DFT results

r²SCAN run on Ga1 Ge1 Ta2 V2 (C2/m) finished: isotropic aggregate VS = 3.176 km/s, Debye temperature derived from elastic moduli = 425.8 K
PET-MAD-S 1.6 (machine-learned potential) run on Ca4Mg6ZnIn3 (P1) finished: isotropic aggregate VS = 2.489 km/s, Debye temperature derived from elastic moduli = 276.4 K
PET-OMat-S (machine-learned potential) run on FeCo4Ir7 (P2/m) finished: isotropic aggregate VS = 2.930 km/s, Debye temperature derived from elastic moduli = 409.4 K
PET-OMat-S (machine-learned potential) run on Cu3 Ir4 Ni1 (Fmm2) finished: isotropic aggregate VS = 2.317 km/s, Debye temperature derived from elastic moduli = 326.6 K
PET-MAD-S 1.6 (machine-learned potential) run on Hf1 Mo4 Ti3 V6 (Cm) finished: isotropic aggregate VS = 1.967 km/s, Debye temperature derived from elastic moduli = 267.2 K
PBEsol run on Cu2 Ga1 In1 Pt4 (I4/mmm) finished: isotropic aggregate VS = 2.205 km/s, Debye temperature derived from elastic moduli = 301.8 K
MACE-MPA-0 (machine-learned potential) run on Pb8 S1 Se1 Te6 (P-1) finished: isotropic aggregate VS = 1.643 km/s, Debye temperature derived from elastic moduli = 168.6 K
PET-OMat-S (machine-learned potential) run on Sc3RhNi2SiGe2 (Amm2) finished: isotropic aggregate VS = 3.271 km/s, Debye temperature derived from elastic moduli = 433.6 K
PBEsol run on ordered Mg0.5Zn0.5Se (Pmc21) finished: isotropic aggregate VS = 2.127 km/s, Debye temperature derived from elastic moduli = 245.9 K
PBEsol run on Ga3 N1 P1 Sb1 (Cm) finished: isotropic aggregate VS = 2.844 km/s, Debye temperature derived from elastic moduli = 353.8 K
PET-OMAD-S (machine-learned potential) run on Ta2NbVO10 (P-4m2) finished: isotropic aggregate VS = 2.909 km/s, Debye temperature derived from elastic moduli = 405.6 K
PBEsol run on Co1 Si2 Ta1 Zr1 (I-4m2) finished: isotropic aggregate VS = 2.546 km/s, Debye temperature derived from elastic moduli = 342.2 K
PET-OMat-S (machine-learned potential) run on Zr2TiPt4Si4 (Immm) finished: isotropic aggregate VS = 2.716 km/s, Debye temperature derived from elastic moduli = 357.1 K
PBEsol run on Ag1 Sn1 Te3 Y1 (P21/m) finished: isotropic aggregate VS = 1.733 km/s, Debye temperature derived from elastic moduli = 187.6 K
SevenNet-0 (machine-learned potential) run on SrCa5Sn10 (Amm2) finished: isotropic aggregate VS = 1.019 km/s, Debye temperature derived from elastic moduli = 111.7 K
PBEsol run on Br1 Cl1 Cs1 K1 O8 (R3m) finished: isotropic aggregate VS = 1.306 km/s, Debye temperature derived from elastic moduli = 166.9 K
r²SCAN run on Zr3RuLiZn (I4/mmm) finished: isotropic aggregate VS = 2.735 km/s, Debye temperature derived from elastic moduli = 346.8 K
PET-MAD-S 1.6 (machine-learned potential) run on Cd1 Hg6 Te8 Zn1 (Pm) finished: isotropic aggregate VS = 1.374 km/s, Debye temperature derived from elastic moduli = 141.2 K
PET-OMAD-S (machine-learned potential) run on C5 Mo1 Ti3 V1 (Cm) finished: isotropic aggregate VS = 5.110 km/s, Debye temperature derived from elastic moduli = 793.2 K
r²SCAN run on Nb2Pt2Ag5Pd3 (Cm) finished: isotropic aggregate VS = 1.948 km/s, Debye temperature derived from elastic moduli = 258.1 K
r²SCAN run on La3 Sn4 Y1 (Cm) finished: isotropic aggregate VS = 2.237 km/s, Debye temperature derived from elastic moduli = 235.7 K
MACE-MPA-0+D3(BJ) (machine-learned potential) run on ZnAlGaSe4 (Imma) finished: isotropic aggregate VS = 2.393 km/s, Debye temperature derived from elastic moduli = 288.4 K
PET-OMat-S (machine-learned potential) run on B4 Co3 Ni1 (Pm) finished: isotropic aggregate VS = 4.250 km/s, Debye temperature derived from elastic moduli = 712.0 K
PET-OMat-S (machine-learned potential) run on Fe1 Ir1 Ta2 V4 (Pm) finished: isotropic aggregate VS = 2.824 km/s, Debye temperature derived from elastic moduli = 386.3 K
r²SCAN run on La1 Sn4 Y3 (Cm) finished: isotropic aggregate VS = 2.336 km/s, Debye temperature derived from elastic moduli = 252.7 K
PBEsol run on Al1 Ni8 (I4/mmm) finished: isotropic aggregate VS = 3.405 km/s, Debye temperature derived from elastic moduli = 515.8 K
PBEsol run on FeIr8 (I4/mmm) finished: isotropic aggregate VS = 3.256 km/s, Debye temperature derived from elastic moduli = 448.7 K
r²SCAN run on In3 La2 Se6 Y1 (C2/m) finished: isotropic aggregate VS = 1.940 km/s, Debye temperature derived from elastic moduli = 205.2 K
PET-OMat-S (machine-learned potential) run on As2 Bi1 Cd2 Ge2 P1 (C2) finished: isotropic aggregate VS = 1.978 km/s, Debye temperature derived from elastic moduli = 217.2 K
r²SCAN run on IrRuRh3Pt2 (Cm) finished: isotropic aggregate VS = 3.121 km/s, Debye temperature derived from elastic moduli = 427.3 K
PET-MAD-S 1.6 (machine-learned potential) run on Rb4NaAgLi2Te4 (I-42m) finished: isotropic aggregate VS = 1.624 km/s, Debye temperature derived from elastic moduli = 166.8 K
SevenNet-l3i5 (machine-learned potential) run on Ba3 La1 Sr4 Zn2 (Amm2) finished: isotropic aggregate VS = 1.480 km/s, Debye temperature derived from elastic moduli = 136.2 K